With r2SCAN+D3(BJ), we obtain for a freestanding sheet of 1T-TiSe₂ (4-layer) a ⟨dNN⟩ of 2.547 Å, a thickness between the outermost atoms of 21.23 Å and an average interlayer distance d of 6.059 Å.